{"formula": "amorphous gallium zinc oxide with an atomic Ga:Zn ratio of 1:5", "case": "Zn atom (bonded to 4 O; 2.54 Å from the defect) at interstitial H (charge +1; as a hydroxyl; nearest metals Zn at 2.4 Å, Zn at 2.5 Å, Zn at 2.5 Å, Zn at 2.6 Å and Zn at 2.6 Å)", "xc": "HSE06 on r2SCAN geometries", "remark": "such values missed their lab check; a learned potential made the glass", "zinc-67 quadrupolar coupling C_Q [MHz]": 22.9}